Calculated properties

Crystal  Space group  Functional  Result
TiPdPtZn  F-43m  r²SCAN  mean Ti Bader volume 9.3 Å3; mean Pd Bader volume 17.4 Å3; mean Pt Bader volume 21.1 Å3; mean Zn Bader volume 11.4 Å3
Sr2FeO4  P21/c  r²SCAN+U  mean Sr Bader volume 16.7 Å3; mean Fe Bader volume 8.9 Å3; mean O Bader volume 15.6 Å3
AgTeO3  P2_1/c, no. 14  r²SCAN  mean Ag Bader volume 20.9 Å3; mean Te Bader volume 13.5 Å3; mean O Bader volume 13.7 Å3
CsAg2AuS2  C2/m, no. 12  r²SCAN+rVV10  mean Cs Bader volume 36.9 Å3; mean Ag Bader volume 24.7 Å3; mean Au Bader volume 29.2 Å3; mean S Bader volume 27.0 Å3
Fr2Te2Se3  C2/m, no. 12  r²SCAN+rVV10  mean Fr Bader volume 43.9 Å3; mean Te Bader volume 35.4 Å3; mean Se Bader volume 35.1 Å3
CaIn2Ge2  P-3m1, no. 164  r²SCAN  mean Ca Bader volume 15.0 Å3; mean In Bader volume 24.4 Å3; mean Ge Bader volume 30.7 Å3
AgAu3Zn2  Cmmm  r²SCAN  mean Ag Bader volume 15.5 Å3; mean Au Bader volume 19.8 Å3; mean Zn Bader volume 11.5 Å3
AgIn4SnSe8  R3m, no. 160  r²SCAN+rVV10  mean Ag Bader volume 24.0 Å3; mean In Bader volume 18.5 Å3; mean Sn Bader volume 19.0 Å3; mean Se Bader volume 31.8 Å3
Zn3Cr4(PO4)6  P-1, no. 2  r²SCAN+U  mean Zn Bader volume 9.7 Å3; mean Cr Bader volume 7.7 Å3; mean P Bader volume 2.7 Å3; mean O Bader volume 13.3 Å3
Zr3Mo  Imm2  r²SCAN  mean Zr Bader volume 19.2 Å3; mean Mo Bader volume 26.9 Å3
Ba4IrAg  C2/c  r²SCAN  mean Ba Bader volume 35.8 Å3; mean Ir Bader volume 48.7 Å3; mean Ag Bader volume 51.9 Å3
LaMg2P2  P-3m1  r²SCAN  mean La Bader volume 23.6 Å3; mean Mg Bader volume 6.4 Å3; mean P Bader volume 37.6 Å3
defect wurtzite C2HN3  -  r²SCAN  mean C Bader volume 3.4 Å3; mean H Bader volume 1.7 Å3; mean N Bader volume 8.7 Å3
Fe3Ni12Cu  P4/mmm, no. 123  r²SCAN  mean Fe Bader volume 10.0 Å3; mean Ni Bader volume 11.0 Å3; mean Cu Bader volume 10.6 Å3
CaYAg6  Pm-3  r²SCAN  mean Ca Bader volume 12.8 Å3; mean Y Bader volume 15.3 Å3; mean Ag Bader volume 22.3 Å3
SrSn2Te3  Pmc2_1, no. 26  r²SCAN+rVV10  mean Sr Bader volume 20.4 Å3; mean Sn Bader volume 26.9 Å3; mean Te Bader volume 42.3 Å3
LaSBr  P2_1/c, no. 14  r²SCAN+rVV10  mean La Bader volume 21.4 Å3; mean S Bader volume 29.8 Å3; mean Br Bader volume 37.0 Å3
IrPdSb  P2_1/m, no. 11  r²SCAN  mean Ir Bader volume 17.7 Å3; mean Pd Bader volume 17.8 Å3; mean Sb Bader volume 17.5 Å3
LaCuNb2O7Br  P4/mmm, no. 123  r²SCAN+U  mean La Bader volume 17.1 Å3; mean Cu Bader volume 10.9 Å3; mean Nb Bader volume 9.3 Å3; mean O Bader volume 14.1 Å3; mean Br Bader volume 32.8 Å3
La2RuCu  Fm-3m, no. 225  r²SCAN  mean La Bader volume 22.0 Å3; mean Ru Bader volume 27.5 Å3; mean Cu Bader volume 20.6 Å3
C7H5AgN4  P2_1/c, no. 14  r²SCAN+rVV10  mean Ag Bader volume 20.9 Å3; mean C Bader volume 10.3 Å3; mean N Bader volume 11.7 Å3; mean H Bader volume 6.2 Å3
LaVN3  P1, no. 1  r²SCAN  mean La Bader volume 18.2 Å3; mean V Bader volume 7.6 Å3; mean N Bader volume 12.9 Å3
CaZn10In  Pmmm, no. 47  r²SCAN  mean Ca Bader volume 14.0 Å3; mean Zn Bader volume 16.6 Å3; mean In Bader volume 24.0 Å3
Ba2MgPd4Sb3  P-4m2, no. 115  r²SCAN  mean Ba Bader volume 26.1 Å3; mean Mg Bader volume 7.8 Å3; mean Pd Bader volume 24.8 Å3; mean Sb Bader volume 27.0 Å3